AlMe3 adsorbed on amorphous InGaZnO4 with 6.9 OH per nm², coverage 0.86 per nm², intact
functional: r2SCAN+rVV10
remark: one small patch, and a learned potential made the glass; the surface is metastable, as it has a lower form; at best metastable, as a reacted form is lower in r2SCAN+rVV10
Q<sub>Bader</sub>(adsorbate), net: 0.05 e
change in vacuum level on adsorption: 0.56 eV

the gas-phase reaction InMe2(NEt2) → InMe2(NHEt) + C2H4
functional: PBE0-D3(BJ)
absolute wavenumber of the transition state's imaginary normal mode: 1224 cm⁻¹
TS C-H bond distance (cleaving bond): 1.633 Å
TS N-C bond distance (cleaving bond): 1.523 Å
forming N-H bond length in the transition state: 1.180 Å

silylation channel of the gas-phase SiH<sub>2</sub>Cl<sub>2</sub> + Si<sub>2</sub>H<sub>6</sub> reaction leading to SiH<sub>3</sub>SiH<sub>2</sub>Cl + SiH<sub>3</sub>Cl
functional: r2SCAN-D4//ωB97X-D3(BJ)
remark: not checked against measurements
Δ<sub>r</sub>H(298 K): 10.2 kJ/mol

the reaction CH3NC(CH3)NCH2* → CH3NC(CH3)NCH* + H* on Ru(10-11)
functional: r2SCAN+rVV10//rev-vdW-DF2
remark: the same calculation in rev-vdW-DF2 missed its lab check
activation barrier relative to the adsorbed reactant: 0.26 eV
apparent activation energy relative to the gas-phase reactant: -3.91 eV

hydroxylated (111) surface of MgO with 13.1 bridging OH nm⁻², reaction O-H* + MoO2Cl2 → O-MoO2Cl* + HCl (first ligand exchange), 0.91 nm² supercell
functional: rev-vdW-DF2//r2SCAN+rVV10
remark: r2SCAN+rVV10 missed its lab check on barriers
activation energy from the adsorbed state: 0.26 eV
saddle-point energy relative to the separated reactants: -0.86 eV
reverse barrier from an intermediate: 0.69 eV
overall barrier height, largest energy difference between any state and a later, higher one, counting desorption: 0.48 eV

monoclinic HfO2 [P21/c], Ir on Hf's site, net spin 1 μB at charge -2 and 0 μB at charge -3
functional: r2SCAN meta-GGA
remark: one charge is never the lowest (negative U); the host also self-traps holes; from an extrapolated curve; such barriers missed their lab check, and real ones can be far lower
classical barrier to hole trapping by the defect in charge state -3, from configuration-coordinate curves: 2.11 eV

Ni(Me-amd) adsorbed on Al/Ni-terminated NiAl(110), Me-amd: N,N'-dimethylacetamidinate
functional: r2SCAN+rVV10//rev-vdW-DF2
remark: the same calculation in rev-vdW-DF2 missed its lab check
formation energy relative to Ni(s), CH<sub>4</sub>(g), NH<sub>3</sub>(g) and H<sub>2</sub>(g): 4.58 eV

0.25 ML O(fcc)/Ir(111)-(2×2), C atom (bonded to H, O and 2 C) of intact adsorbed AlMe2(OiPr), adsorption density 0.98 nm⁻²
functional: RPBE ΔSCF on r2SCAN+rVV10 geometries
remark: not checked against measurements; at best metastable, as a reacted form is lower
core-level C 1s binding-energy shift (relative to C bonded to H, O and 2 C in gaseous AlMe2(OiPr), after adding the adsorbate-free surface's work function): -1.07 eV

Ni2Al3 [P-3m1], (10-12) surface, outer planes as cut: Al/AlNi/AlNi/Al at depths of 0.0/0.7/1.3/2.0 Å, axes: 4.0 × 4.0 × 4.9 Å
functional: rev-vdW-DF2
remark: not checked against measurements
surface energy σ (at mid-range chemical potentials): 1.99 J/m^2
surface energy σ (Al-poor limit): 2.04 J/m^2
surface energy σ (Al-rich limit): 1.94 J/m^2

LuZn<sub>2</sub> [Imma], structure optimized with r2SCAN, axes chosen so that c > b > a
functional: r2SCAN + Boltzmann transport with a constant mean free path
remark: this method missed its lab check; the bands' parts of the mean Hall coefficient nearly cancel, so unequal scattering could change even its sign
ordinary Hall coefficient R<sub>0</sub> at 295 K in a weak field parallel to a (negative for electron-like carriers): -2.19 ×10⁻¹⁰ m³/C
ordinary R<sub>H</sub> at 295 K (H ∥ b, low-field limit, negative if electron-like): 3.49 ×10⁻¹⁰ m³/C
initial slope dρ_H/dB of the ordinary Hall resistivity at 295 K for B ∥ c (negative if electron-like): 1.67 ×10⁻¹⁰ m³/C
orientation-averaged normal Hall coefficient at 295 K (low field, negative for n-type conduction): 0.990 ×10⁻¹⁰ m³/C

c-BP, Ga<sub>B</sub>, charge state q = 0
functional: PBEsol (partly with r2SCAN force constants) + T-matrix and Boltzmann transport
remark: the same calculation in r2SCAN missed its lab check
critical defect concentration for a 10% drop in κ<sub>L</sub> at 300 K: 1.4e+18 per cm³
critical defect concentration for a 50% drop in κ<sub>L</sub> at 300 K: 3.4e+19 per cm³

clean Si(001)-(2×1) modelled with a four-dimer supercell, reaction Si2H6(g) → SiH3* + SiH3* (dissociative adsorption; the two halves go to facing atoms of two dimer rows) at whichever two nearby dimer atoms give the lowest path (bare Si and bare Si), 1.18 nm² supercell
functional: transition-state theory on HSE06-D3(BJ)//r2SCAN+rVV10
remark: r2SCAN+rVV10 missed its lab check on barriers; a spin crossing wasn't calculated; a state with two lone dangling bonds may have a lower, spin-polarized form
log10 of the gas-surface reaction rate in s⁻¹ per free site at a reactant gas pressure of 1 Torr and 400 °C: 4.2
log10 of the gas-surface reaction rate in s⁻¹ per free site at a reactant gas pressure of 1 Torr and 600 °C: 3.8
log10 of the gas-surface reaction rate in s⁻¹ per free site at a reactant gas pressure of 1 Torr and 800 °C: 3.5
log10 of the gas-surface reaction rate in s⁻¹ per free site at a reactant gas pressure of 1 Torr and 1000 °C: 3.4
log10 k<sub>ads</sub>→TS (k in s⁻¹) at 400 °C: 9.2
log10 k<sub>ads</sub>→TS (k in s⁻¹) at 600 °C: 9.9

single Sc atom on freestanding single-vacancy (SV) graphene, one C atom removed
functional: RPBE on r2SCAN+rVV10 geometries
remark: not checked against measurements; leaving the opening costs more
through-sheet diffusion barrier from where the atom lands: 4.25 eV

α-quartz SiO2 [P3221], Se on O's site, net spin 2 μB at charge +2 and 1 μB at charge +1, in a metastable form at charge +1
functional: DD-r2SCAN
remark: the spin is unsure
generalised configuration coordinate offset ΔQ between the +2 and +1 charge states: 3.03 amu^½ Å
maximum displacement of any atom between the q = +2 and q = +1 geometries: 0.26 Å

Cu(111) with subsurface interstitial O, 5.9 O/nm² adlayer (3 per cell), weakest-bound atom placed in its most stable position at most 2.15 Å beneath the surface, all others adsorbed
functional: rev-vdW-DF2
remark: this method missed its lab check on pure metals; a host atom moved far off its site
ΔE relative to on-surface O: 0.86 eV

a free-standing (110) film of 8 cation layers cut from monoclinic (P21/c) ZrO2, with 1 NH3 taken up on each face per 39 Å² cell
functional: r2SCAN+rVV10
remark: not checked against measurements
surface energy σ (mean of both faces, relative to the crystal and free NH3 at 0 K): 1.08 J/m^2
E − E<sub>ref</sub> (ref.: bulk monoclinic P21/c with isolated NH<sub>3</sub> at 0 K): 326.1 meV per cation
ΔE per adsorbed NH<sub>3</sub> with respect to the clean film (negative when adsorption is favored): -1.508 eV